DFT results

Compound, Space group, System, Functional, Result
tetragonal Cd2Zn3S4Se, "I-4m2, tetragonal", -, PET-MAD-S 1.6 (machine-learned potential), elastic constant C44 27.62 GPa; ν (Hill average) 0.343; longitudinal wave velocity of the polycrystalline aggregate 4.538 km s⁻¹; vt (polycrystal) 2.219 km s⁻¹; elastic Debye temperature θD 263.5 K
cubic AgRhCuSi, "F-43m, cubic", -, DFT (PBEsol), elastic constant C44 69.04 GPa; polarization-averaged intraband plasma energy 7.215 eV; orientationally averaged ρλ figure of merit 7.493 10⁻¹⁶ Ω m²; ν (Hill average) 0.430
delafossite AgAlO2, R-3m, at 6 GPa, PET-OMAD-S (machine-learned potential), elastic constant C44 15.32 GPa; ν (Hill average) 0.354
Ba2CuIn, Fm-3m, -, HSE06 hybrid DFT, elastic constant C44 15.12 GPa; ν (Hill average) 0.322; longitudinal wave velocity of the polycrystalline aggregate 2.559 km s⁻¹; vt (polycrystal) 1.312 km s⁻¹; elastic Debye temperature θD 132.3 K